First-principles data

At the PET-MAD-S 1.6 (machine-learned potential) level, Mo6IrPt [P4/mmm] shows a volume per atom of 15 Å3/atom.